crystal  symmetry  method  result
BaSnSi3O9  P-6c2  GW (G₀W₀@r²SCAN)  calculated smallest valence-to-conduction band separation at the same k-point 7.37 eV; Z_VBM 0.80; QP renormalization factor Z_CBM 0.86; calculated band gap in the presence of spin-orbit coupling 7.14 eV; calculated lowest direct bandgap including spin-orbit interaction 7.37 eV
orthorhombic Sr2TaN3  Cmcm, no. 63  DFT (r2SCAN)  calculated smallest valence-to-conduction band separation at the same k-point 1.22 eV; calculated band gap in the presence of spin-orbit coupling 1.23 eV
UBr2F  R3m  hybrid DFT (HSE06)  calculated smallest valence-to-conduction band separation at the same k-point 2.35 eV
orthorhombic ordered Ba0.5Sr1.5Sn  Pmc21, no. 26  hybrid DFT (HSE06)  calculated smallest valence-to-conduction band separation at the same k-point 0.59 eV; calculated band gap in the presence of spin-orbit coupling 0.54 eV; calculated lowest direct bandgap including spin-orbit interaction 0.54 eV
cubic RhSbS  P213, no. 198  hybrid DFT (HSE06)  calculated smallest valence-to-conduction band separation at the same k-point 1.82 eV; calculated band gap in the presence of spin-orbit coupling 1.44 eV; calculated lowest direct bandgap including spin-orbit interaction 1.75 eV
rhombohedral CaIn2HfO6  R3, no. 146  hybrid DFT (HSE06)  calculated smallest valence-to-conduction band separation at the same k-point 4.20 eV; calculated band gap in the presence of spin-orbit coupling 4.17 eV; calculated lowest direct bandgap including spin-orbit interaction 4.19 eV
CsMo2O2(PO4)(P2O7)  P2/c  hybrid DFT (HSE06)  calculated smallest valence-to-conduction band separation at the same k-point 3.16 eV
monoclinic phosphorus trioxide (P4O6)  P21/m, no. 11  hybrid DFT (HSE06)  calculated smallest valence-to-conduction band separation at the same k-point 4.88 eV; calculated band gap in the presence of spin-orbit coupling 4.82 eV
KGaW2O8  P-3m1  hybrid DFT (HSE06)  calculated smallest valence-to-conduction band separation at the same k-point 6.29 eV; calculated band gap in the presence of spin-orbit coupling 6.27 eV; calculated lowest direct bandgap including spin-orbit interaction 6.27 eV
orthorhombic Ni2GeSe4  Pnma, no. 62  DFT (r2SCAN)  calculated smallest valence-to-conduction band separation at the same k-point 0.89 eV
orthorhombic Ag8SiTe6  Pmn21, no. 31  hybrid DFT (HSE06)  calculated smallest valence-to-conduction band separation at the same k-point 1.19 eV; calculated band gap in the presence of spin-orbit coupling 1.01 eV; calculated lowest direct bandgap including spin-orbit interaction 1.01 eV
rhombohedral Sr7ZrSi6O21  R-3, no. 148  hybrid DFT (HSE06)  calculated smallest valence-to-conduction band separation at the same k-point 6.21 eV; calculated band gap in the presence of spin-orbit coupling 6.21 eV
orthorhombic Sr3NiAs2  Pnma, no. 62  hybrid DFT (HSE06)  calculated smallest valence-to-conduction band separation at the same k-point 0.48 eV; calculated band gap in the presence of spin-orbit coupling 0.48 eV; calculated lowest direct bandgap including spin-orbit interaction 0.48 eV
trigonal KScPuCl6  P-31c, no. 163  hybrid DFT (HSE06)  calculated smallest valence-to-conduction band separation at the same k-point 1.12 eV
monoclinic FePdTeO6  C2, no. 5  hybrid DFT (HSE06)  calculated smallest valence-to-conduction band separation at the same k-point 1.35 eV; calculated band gap in the presence of spin-orbit coupling 1.34 eV
monoclinic Li2MoOF5  Cm, no. 8  r²SCAN+U  calculated smallest valence-to-conduction band separation at the same k-point 2.88 eV
AgPS4  P-1  hybrid DFT (HSE06)  calculated smallest valence-to-conduction band separation at the same k-point 1.55 eV; calculated band gap in the presence of spin-orbit coupling 1.16 eV
C8H8Cl2CuNO2  P-1  hybrid DFT (HSE06)  calculated smallest valence-to-conduction band separation at the same k-point 2.76 eV; calculated band gap in the presence of spin-orbit coupling 2.73 eV
triclinic C12H19Cl3O3Si2  P-1, no. 2  r²SCAN+rVV10  calculated smallest valence-to-conduction band separation at the same k-point 4.15 eV
orthorhombic C3H3AgN2  Pbca, no. 61  r²SCAN+rVV10  calculated smallest valence-to-conduction band separation at the same k-point 2.96 eV
tetragonal Y2CrO6  I-42m, no. 121  hybrid DFT (HSE06)  calculated smallest valence-to-conduction band separation at the same k-point 3.96 eV; calculated band gap in the presence of spin-orbit coupling 3.69 eV
rhombohedral NaAgSn2Cl6  R3, no. 146  hybrid DFT (HSE06)  calculated smallest valence-to-conduction band separation at the same k-point 4.32 eV; calculated band gap in the presence of spin-orbit coupling 4.08 eV; calculated lowest direct bandgap including spin-orbit interaction 4.13 eV
orthorhombic Cr2F7  Imma, no. 74  hybrid DFT (HSE06)  calculated smallest valence-to-conduction band separation at the same k-point 3.03 eV
monoclinic AlAsBr6  C2/m, no. 12  hybrid DFT (HSE06)  calculated smallest valence-to-conduction band separation at the same k-point 3.42 eV; calculated band gap in the presence of spin-orbit coupling 3.36 eV